DFT results

monoclinic HfO2, vacant Hf site (VHf), total magnetization (μB): 1 for q = -1, 0 for q = -2, metastable minimum for q = -2; r2SCAN meta-GGA (remark: one charge is never the lowest (negative U); one vibration describes it poorly; from an extrapolated curve; such barriers missed their lab check, and real ones can be far lower); nonradiative electron capture barrier in the Marcus approximation, charge state -1 before capture: 0.33 eV
Si, substitutional S (SSi), net spin moment: 1 μB for charge +1, 0 μB for charge 0; DD-r2SCAN (remark: such barriers missed their lab check, and real ones can be far lower); nonradiative electron capture barrier in the Marcus approximation, charge state +1 before capture: 0.91 eV